Simulation summary

According to PBE, ordered Hf0.5Zr0.5Se2 [Pc, no. 7] has a V/N of 23 Å^3/atom.
At the PBE level, Ba1 Ni1 Sn1 Te4 [I-4, no. 82] (+0.75% biaxial strain parallel to (001)) shows a V/N of 32 Å^3/atom.